We ran PBE on trigonal YInN2 (#156) (lattice fixed to that of ScInN2) (remark: doubtful) and found that its static k value is 12.

When B1 NaBr is calculated with PBE, the static k value is 7. In experiments on it, the static permittivity is 5.99 (NaCl structure).

When Zn2SSe (Pmn21) is calculated with r²SCAN, the static k value is 9.

When ZrPtGe (F-43m) is calculated with PW91, the static k value is 22.

We ran PBE on trigonal MgCdSSe (#156) and found that its static k value is 9.

We ran PBEsol on cubic HfO2 (#225) and found that its static k value is 36. In experiments on it, the static permittivity is 22 (single crystal, 298 K, stabilized with 15% yttria).

When 2H-WSe2 (under biaxial strain of +4.5% in the (0001) plane) is calculated with PBE+D3(BJ) (remark: doubtful), the static k value is 14. In experiments on unstrained WSe2 (P63/mmc), the static permittivity is 16 (in the basal plane).

When CuAu-ordered GaAlN2 ([001] axis strained uniaxially by +3%) is calculated with PBE, the static k value is 10.

When trigonal Al4Te2SeS (#156) (0.5 GPa) is calculated with PBE+D3(BJ) (remark: doubtful), the static k value is 10.

We ran PBEsol on orthorhombic GeSiO4 (#65) ([100] axis strained uniaxially by +1.6%) and found that its static k value is 13.

We ran PBE+D3(BJ) on hexagonal WMoSe4 (#187) and found that its static k value is 14.

We ran PBEsol on rhombohedral ZrSiC2 (#160) (remark: doubtful) and found that its static k value is 21.

When stannite CuZn2GaS4 ([001] axis strained uniaxially by +1%) is calculated with r²SCAN, the static k value is 9.

When tetragonal Ga2PAs (#115) (under biaxial strain of +1% in the (100) plane) is calculated with PBEsol (remark: doubtful), the static k value is 14.

When LaLuO3 (P3m1) (+1.6% uniaxial strain along [0001], other dimensions held) is calculated with PBE, the static k value is 25. Measurements on unstrained LaLuO3 (perovskite, Pnma) find a static permittivity of 22 (single crystal).

When rhombohedral Tl3SbS3 (#160) is calculated with PBEsol (remark: doubtful), the static k value is 25.